DFT results

Calculations on Al_Si in β-Si3N4 (charge 0, spin 1/2, about Cs symmetry, nucleus: N with 2 Si at 1.77 Å and 1 Al at 1.91 Å, with the most spin) with DD-PBE0 on HSE06 geometries yield an a_iso(¹⁴N) of 24.0 MHz, a dipolar hyperfine coupling T of ¹⁴N (A∥ = A_iso + 2T) of 34.2 MHz, a C_Q(¹⁴N) of 3.97 MHz and a Voronoi atomic spin population ρ of 0.689 electrons.